With HSE06, we obtain for Li on Hf's site in HfZrO4 (Cmmm) (remark: the host's gap may be too narrow) a donor level (1+/0) above Ev of 0.64 eV and a donor level (1+/0) below Ec of 4.71 eV. Calculations on Ir on In's site in In3AlAs4 (P-43m) (an ordered alloy) with DD-RSH-CAM (remark: spin-orbit coupling matters here, and is left out; less sure for a partly filled d or f shell) yield a donor level (1+/0) above Ev of 0.47 eV, a donor level (1+/0) below Ec of 0.68 eV, an acceptor level (0/1−) above Ev of 0.97 eV and an acceptor level (0/1−) below Ec of 0.19 eV. With r²SCAN+rVV10 with HSE06 band edges, we obtain for a substitutional Se impurity at the O site (Se(O)) in alpha-MoO3 (Pnma, #62) (4c Wyckoff site, 1 Mo neighbors, mean distance 1.67 Å) (remark: an unsure finite-size correction; the host's gap is unsure) a transition level (6+/4+) above Ev of 1.26 eV and a transition level (6+/4+) below Ec of 1.99 eV. Calculations on the complex formed by a substitutional Ba impurity at the Hf site and the H interstitial (Ba(Hf)–H(i)) in monoclinic HfO2 (P21/c, #14) (lowest-energy configuration for each charge state) with DD-r²SCAN (remark: not checked against measurements) yield a transition level (1−/3−) above Ev of 4.82 eV, a pressure coefficient of the (-1/-3) charge transition level with respect to the valence band edge of 16 meV/GPa and a pressure coefficient of the (-1/-3) transition level relative to the conduction band, as depth below the CBM of -8 meV/GPa. With rev-vdW-DF2, we obtain for Cr on Mo's site beside an adatom of H in free-standing monolayer 2H-MoTe2 (remark: the same atoms are lower as another defect; its spin or shape changed in this method; such values missed their lab check) a donor level (1+/0) above Ev of 0.33 eV, a donor level (1+/0) below Ec of 0.78 eV, an absolute (+1/0) transition level (vacuum level = 0) of -4.75 eV, an acceptor level (0/1−) above Ev of 1.01 eV, an acceptor level (0/1−) below Ec of 0.10 eV and an absolute (0/-1) transition level (vacuum level = 0) of -4.07 eV. With HSE06, we obtain for a substitutional Cr impurity at the Ti site (Cr(Ti)) in antiferrodistortive SrTiO3 (net magnetization 2 μB (q = 0), 3 μB (q = -1)) (remark: depends on the cell's size; may include a distortion of the host itself) an acceptor level (0/1−) above Ev of 1.29 eV and an acceptor level (0/1−) below Ec of 2.06 eV. Calculations on Nb on Al's site in Al7BN8 (Cm) (an ordered alloy, on the 4b site with 4 N neighbours at a mean 1.90 Å) with r²SCAN with HSE06 band edges (remark: less sure for a partly filled d or f shell; the carriers may be the host's own; a charge may not be stable; the host's gap may be too narrow) yield a double acceptor level (1−/2−) above Ev of 4.68 eV and a double acceptor level (1−/2−) below Ec of 0.40 eV. With DD-RSH-CAM, we obtain for interstitial As in Ga3AlP4 (P-43m) (an ordered alloy) (remark: a lower state may be missing; the guest may have taken a host atom's site; this method missed its lab check) a transition level (1+/1−) above Ev of 1.43 eV and a transition level (1+/1−) below Ec of 0.95 eV. Calculations on a substitutional Ag impurity at the Sn site (Ag(Sn)) in cassiterite (SnO2) (net magnetization 2 μB (q = -1), 1 μB (q = -2)) with HSE06 yield a double acceptor level (1−/2−) above Ev of 2.77 eV and a double acceptor level (1−/2−) below Ec of 0.09 eV. Calculations on Zr on Bi's site in rhombohedral Bi2Te3 (R-3m) with HSE06 + a hydrogenic model with r²SCAN's band mass (remark: spin-orbit coupling matters here, and is left out; less sure for a partly filled d or f shell; this method missed its lab check) yield a donor level (1+/0) above Ev of 0.86 eV and a donor level (1+/0) below Ec of 0.00 eV. With HSE06, we obtain for a substitutional Ta impurity at the Sc site (Ta(Sc)) in cubic Sc2O3 (24d site, 6-fold O coordination, mean distance 2.12 Å) (remark: spin-orbit coupling matters here, and is left out; less sure for a partly filled d or f shell; a charge may not be stable; the host's gap may be too narrow) a double donor level (2+/1+) above Ev of 4.66 eV, a double donor level (2+/1+) below Ec of 1.06 eV, a donor level (1+/0) above Ev of 4.82 eV, a donor level (1+/0) below Ec of 0.90 eV, a double acceptor level (1−/2−) above Ev of 5.60 eV and a double acceptor level (1−/2−) below Ec of 0.12 eV. With G₀W₀@r²SCAN + r²SCAN relaxation energies, we obtain for the Zn interstitial (Zn(i)) in MgAl2O4 spinel (remark: a lower state may be missing; a charge may not be stable; the host's gap may be too narrow; not converged with the cell's size; not checked against measurements) a transition level (0/2−) above Ev of 7.93 eV.